First-principles data

Compound & Space group & System & Functional & Remark & Result \\
\hline
monoclinic Mg$_2$CdSe$_3$ (magnesium cadmium selenide) & No. 9 & point defect P$_{Se}$ (site 2 of 3), 1 out of 18 & WC & doubtful: it includes the strain energy of another functional's geometry & substitution energy 2.91 eV \\
hexagonal KLaO$_2$ (potassium lanthanum oxide) & No. 194 & point defect Ca$_{K}$, 1 out of 8 & MACE-MPA-0+D3(BJ) (machine-learned potential) & - & substitution energy -1.13 eV \\
Ca2CrN3 & P-1 & - & LDA & - & calculated E$_{gap}$ (HOMO-LUMO) 0.673 eV \\
orthorhombic Hf$_2$N (hafnium nitride) & No. 58 & (001)-oriented surface, 9.6 Å thin film & HISS+SOC & - & D(E) averaged from about 0.2 eV below to about 0.2 eV above E$_F$ 0.411 states/eV per atom \\
Co2PtNi4 & Imm2 & (100) surface, 6.3 Å film & WC & doubtful: it includes the strain energy of another functional's geometry & E$_{surf}$ 2.82 J/m2 \\
Sr2BiF2 & I4/mmm & (101) surface, 7.8 Å film & SOGGA & - & D(E) averaged from about 0.2 eV below to about 0.2 eV above E$_F$ 0.264 states/eV per atom \\
RbKNaSb & P-3m1 & (10-10) surface, 14.6 Å film & PBEsol & doubtful: the gap is so narrow that the bands may be crossed or inverted & calculated minimum direct energy gap 0.068 eV \\
Pt4Pd3Al & C2/m & Ga substituting for Al, 1 in 4 & MS0 & doubtful: it includes the strain energy of another functional's geometry & substitution energy 1.22 eV \\
hexagonal Y$_3$PdZn$_3$Ge$_2$ (yttrium palladium zinc germanide) & No. 189 & - & v2-sregTM & - & D(E) averaged from about 0.2 eV below to about 0.2 eV above E$_F$ 0.390 states/eV per atom \\
cubic intermetallic MgRuNiGa & No. 216 & - & r2SCAN & - & lattice parameter a 5.959 Å; crystallographic density D$_x$ 7.965 g/cm^3; ⟨d$_{NN}$⟩ 2.581 Å; min. internuclear distance 2.581 Å \\
tetragonal MoOCl$_4$ & No. 79 & - & r2SCAN+rVV10 & - & lattice parameter a 8.274 Å; c 3.996 Å; crystallographic density D$_x$ 3.080 g/cm^3; ⟨d$_{NN}$⟩ 2.094 Å; mean nearest-neighbour distance of Cl 2.293 Å \\
tetragonal LaIr$_2$Ge (lanthanum iridium germanide) & No. 141 & - & rVV10 & - & D(E) averaged from about 0.4 eV below to about 0.4 eV above E$_F$ 0.425 states/eV per atom \\
Ta$_2$Te$_3$ (tantalum telluride) & - & point defect Cl$_{Te}$ (site 2 of 3) in a sheet, 1 out of 18 & PBEsol & - & workfunction 4.61 eV \\
ZnHg2SeTe2 & C2 & - & r2SCAN & - & m$_e$* 0.38 m0 \\
monoclinic ordered Al$_{0.25}$In$_{0.75}$Se & No. 8 & - & r2SCAN+D3(BJ) & - & hole effective mass (harmonic mean over directions) 0.304 m0; shear modulus (VRH average) 15.71 GPa; Young's modulus (Voigt–Reuss–Hill average) 39.56 GPa; enthalpy of mixing ΔH$_{mix}$ from the R3m end members InSe and AlSe 2.58 meV per atom; Poisson's ratio ν$_H$ in the Hill approximation 0.259 \\
monoclinic intermetallic La$_2$PdNiCu & No. 11 & (010)-oriented surface, 8.3 Å thin film & PBEsol & - & D(E) averaged from about 0.2 eV below to about 0.2 eV above E$_F$ 0.809 states/eV per atom \\
hexagonal intermetallic SrMg$_6$Au$_4$ & No. 187 & neutral point defect Mg$_{Au}$ (9-fold site), 33-atom supercell & HISS & - & D(E) averaged from about 0.4 eV below to about 0.4 eV above E$_F$ 0.382 states/eV per atom \\
tetragonal intermetallic Nb$_2$PtNi & No. 123 & - & r2SCAN & - & D(E) averaged from about 0.4 eV below to about 0.4 eV above E$_F$ 0.698 states/eV per atom \\
orthorhombic intermetallic ScZrGa$_4$ & No. 44 & - & r2SCAN & - & lattice parameter a 4.016 Å; unit-cell parameter b 6.616 Å; c 7.914 Å; crystallographic density D$_x$ 6.555 g/cm^3; ⟨d$_{NN}$⟩ 2.634 Å; min. internuclear distance 2.499 Å \\
tetragonal Ga$_4$AsP$_2$Bi & No. 111 & - & PET-OMat-S+D3(BJ) (machine-learned potential) & - & K$_0$ 62 GPa \\
orthorhombic ordered ZrRhIn$_{0.75}$Ga$_{0.25}$ & No. 44 & - & r2SCAN & - & D(E) averaged from about 0.4 eV below to about 0.4 eV above E$_F$ 0.686 states/eV per atom; enthalpy of mixing ΔH$_{mix}$ from the P$\bar{6}$m2 end members ZrRhGa and ZrRhIn 7.625 meV per atom \\
TiWRh3Co3 & P-4m2 & neutral Rh-on-Ti antisite, 32-atom cell, from the pure elements & HSE06 & doubtful: it includes the strain energy of another functional's geometry & formation energy 4.13 eV \\
intermetallic CaNiIn$_2$ & - & slab model of the (001) surface, ca. 8 Å thick, outermost indium exchanged for tin & vdW-DF3-opt2 & - & D(E) averaged from about 0.2 eV below to about 0.2 eV above E$_F$ 0.711 states/eV per atom \\
tetragonal Mn$_2$PtGe (manganese platinum germanide) & No. 123 & point defect Zn$_{Ge}$, 1 out of 8 & PBEsol & - & D(E) averaged from about 0.4 eV below to about 0.4 eV above E$_F$ 0.710 states/eV per atom; spin polarization around the Fermi energy -13.18 %; highest spin magnetic moment among all atomic sites 2.560 μ_B \\
orthorhombic intermetallic Mg$_2$Ir$_3$Zn$_3$ & No. 38 & (010)-oriented surface, 11.8 Å thin film & r2SCAN+SOC & doubtful: it includes the strain energy of another functional's geometry & E$_{surf}$ 1.55 J/m2 \\
Cs3K2NaP3H3 & R3 & - & r2SCAN & - & E$_{form}$ -0.42 eV per atom \\
monoclinic WTi$_3$Mo$_2$C$_6$ (tungsten titanium molybdenum carbide) & No. 12 & - & SevenNet-0 (machine-learned potential) & - & E$_{form}$ -0.54 eV per atom \\
Y2NiIn & P4/mmm & (110) surface, 12.0 Å film & MACE-MPA-0 (machine-learned potential) & - & E$_{surf}$ 0.92 J/m2 \\
orthorhombic intermetallic BaMgAg & No. 62 & point defect In$_{Mg}$, 1 out of 8 & HSE06 & - & D(E) averaged from about 0.4 eV below to about 0.4 eV above E$_F$ 0.578 states/eV per atom \\
HfTiBr5I & Cm & - & r2SCAN & - & net spin moment 0.25 μ_B/atom \\
monoclinic Bi$_3$Sb$_3$Te$_8$ & No. 12 & - & WC & doubtful: it includes the strain energy of another functional's geometry & enthalpy of mixing ΔH$_{mix}$ from the Cmmm end members Bi$_3$Te$_4$ and Sb$_3$Te$_4$ -5.613 meV per atom \\
RbBr4 & P1 & - & r2SCAN+SOC & - & calculated largest energy gap near the Fermi level 2.078 eV; calculated E$_{gap}$ (HOMO-LUMO) 2.078 eV \\